EtSH/GaSb(110) (clean surface), molecular adsorbate, areal density 0.63 nm⁻² / r2SCAN+rVV10 / length of the shortest adsorbate-to-surface S-Ga bond: 2.53 Å / largest adsorption-induced change in S-H bond length: 0.012 Å